Calculated properties

Mo(OH)F₄* + H* → MoF₄* + H₂O* on Mo(110) by harmonic transition-state theory on rev-vdW-DF2 (remark: this method missed its lab check on barriers; a lower path, on which other bonds change too, may exist) -> common logarithm of the rate constant of the forward reaction in s⁻¹ per site, at 200 °C and unit coverages -5.3, common logarithm of the rate constant of the forward reaction in s⁻¹ per site, at 300 °C and unit coverages -2.0, common logarithm of the rate constant of the forward reaction in s⁻¹ per site, at 400 °C and unit coverages 0.3
the reaction Ru(C2H5)(CO)* → Ru(CO)* + C2H5* on Ru(10-11) by harmonic transition-state theory on optB88-vdW//rev-vdW-DF2 (remark: the same calculation in rev-vdW-DF2 missed its lab check on barriers) -> log10 k_f(200 °C) in s⁻¹ 10.8, log10 k_f(300 °C) in s⁻¹ 11.1, log10 k_f(400 °C) in s⁻¹ 11.4, common logarithm of the rate constant of the back reaction in s⁻¹ per site, at 300 °C and unit coverages 10.0